Computed values

According to r2SCAN+rVV10 on r2SCAN geometries, cleavage through a sheet of Zr on Cu sites in the (100) plane of Cu (space group Fm-3m) (3.92 Zr per nm² or 1 per 4 primitive cells of the plane, neutral cell, cut between atomic planes 1.79 Å apart) (remark: the same calculation in r2SCAN missed its lab check) has a change in the relaxed work of separation per Zr atom (its segregation energy from the crystal to the new surface, negative if it embrittles) of -0.65 eV and a relative change in the relaxed work of separation (from the pure crystal's) of -10.0 %.